| Crystal | Symmetry | System | Method | Remark | Result |
|---|---|---|---|---|---|
| C$_3$Cl$_3$BrN$_2$S$_3$ | P2$_1$/m | - | rVV10 | - | calculated smallest direct gap 1.701 eV |
| Cs2AgAuTe2 | P-6m2 | - | r²SCAN | - | elastic constant C44 11.86 GPa; Poisson's ratio (Hill average) 0.281; longitudinal speed of sound in a polycrystal 2.754 km/s; transverse speed of sound in a polycrystal 1.519 km/s; elastic Debye temperature 150.8 K |
| GaIr$_2$B$_2$ | I4/mmm | - | SCAN | - | density of states within about 0.2 eV of the Fermi level 0.424 states/eV per atom |
| B$_4$NP$_2$As | P3m1 | at a pressure of 7.5 GPa | r²SCAN | - | lattice constant a 3.071 Å; lattice constant c 10.16 Å; density 3.884 g/cm³; mean distance to the nearest neighbour 1.815 Å; shortest distance from P to its first shell of neighbours 1.893 Å; longest distance from P to its first shell of neighbours 1.950 Å |
| GaAlSc$_6$O$_2$ | Fmmm | -0.5% [010] uniaxial strain | GGA-PBEsol | - | density of states within about 0.2 eV of the Fermi level 0.570 states/eV per atom; energy relative to the unstrained cell 0.251 meV/atom; uniaxial stress, positive in tension -1.012 GPa |
| ordered Sn$_{0.375}$Ge$_{0.3125}$Si$_{0.3125}$ | P3m1 | (0001) in-plane biaxial strain of -1% | SOGGA | - | energy relative to the unstrained cell 2.497 meV/atom; mean in-plane stress, positive in tension -1.449 GPa |
| GaCu$_2$PtSc$_4$ | R$\bar{3}$m | - | r²SCAN | - | volume 17.6 Å³/atom |
| M'-type lutetium tantalate | - | +1.5% biaxial (010) strain at constant perpendicular cell length | GGA-PBEsol | - | onset of strong absorption (10 per μm) 4.485 eV; reflectance at 589 nm 16.26 %; refractive index at 589 nm 2.352; extinction coefficient at 589 nm 0.000; refractive index at 193 nm 2.391; extinction coefficient at 193 nm 1.007 |
| CoNiMo$_2$ | P4/mmm | in the unit cell of Mo$_2$RhCo | r²SCAN+rVV10 | doubtful | mean Fermi velocity 3.942 10⁵ m/s |
| Pb$_2$Co | C2/m | - | r²SCAN | doubtful | volume 22.7 Å³/atom |
| Ga$_2$ZnIr$_2$Co$_2$Fe | P4mm | - | GGA-PBEsol | - | volume 12.4 Å³/atom |
| Ni$_5$Mn | P$\bar{6}$2m | - | r²SCAN | - | density of states within about 0.2 eV of the Fermi level 0.956 states/eV per atom; spin polarisation near the Fermi level -68.91 %; shear modulus (Hill average) 79.28 GPa; Young's modulus (Hill average) 209.1 GPa; elastic constant C11 299.5 GPa; elastic constant C12 154.5 GPa |